formula  system  functional  remark  result
hydroxylated monoclinic HfO2(-111), with 2.3 terminal OH, 2.3 bridging OH and 2.3 H2O per nm²  recoil ejection of H2O from the surface, kick along the outward normal to the group H2O as a whole, which has 1 O-Hf bond to the surface and whose O lies 0.25 Å below the highest atom, 1.31 nm² cell at 0 K  PBEsol on r²SCAN geometries  not checked against measurements  energy cost of removing a neutral H$_2$O group with both fragment and surface held rigid 1.66 eV
Ta-doped Zn$_2$SnO$_4$ (P$_{4122}$), 12.5% Ta_Sn, 1.5×10²¹ cm⁻³  periodic array of neutral dopants, at the undoped r2SCAN lattice, no spin-orbit coupling  LAK on r²SCAN geometries  not checked against measurements  number of delocalised electrons contributed per dopant 1